First-principles data

At the r²SCAN+U level, orthorhombic Mn2La3As2F7 (Amm2, no. 38) shows a formation energy from the elements of -3.2 eV/atom.

According to r²SCAN+rVV10, orthorhombic cesium yttrium mercury oxide CsYHgO3 (Cmcm, no. 63) has a formation energy from the elements of -2.1 eV/atom.

According to r²SCAN+U, CuMnVO4 (Imma) has a formation energy from the elements of -1.9 eV/atom.

Measurements on Na2S2O6 (phase not stated) find a formation enthalpy of -399.9 kcal/mol (298 K). At the DFT-PBE level, monoclinic Na2S2O6 (P21/c, no. 14) shows a formation energy from the elements of -1.6 eV/atom.

According to r²SCAN+U, MnCrO2(OH)2 (Pc) has a formation energy from the elements of -1.8 eV/atom.

At the DFT-PBE level, hexagonal platinum boride Pt2B (P63/mmc, no. 194) shows a formation energy from the elements of -0.2 eV/atom.

At the r²SCAN+rVV10 level, trigonal ordered Cs0.5Na2.5As (P3m1, no. 156) shows a formation energy from the elements of -0.5 eV/atom.

At the DFT-PBE level, monoclinic cesium barium vanadium iodide Cs2BaVI6 (P21/c, no. 14) shows a formation energy from the elements of -1.3 eV/atom.

As measured, Ag3PO4 (P-43n) has a formation enthalpy of -988.31 kJ/mol, or -1.2804 eV/atom. According to DFT-r2SCAN, tetragonal Ag3PO4 (P-4b2, no. 117) has a formation energy from the elements of -1.2 eV/atom.

According to DFT-r2SCAN, monoclinic MnNi3PtCu intermetallic (C2, no. 5) has a formation energy from the elements of -0.2 eV/atom.

At the r²SCAN+rVV10 level, tetragonal thallium copper oxide TlCuO (I-4m2, no. 119) shows a formation energy from the elements of -0.6 eV/atom.

At the DFT-r2SCAN level, GdOs2B2 (Fddd) shows a formation energy from the elements of -0.5 eV/atom.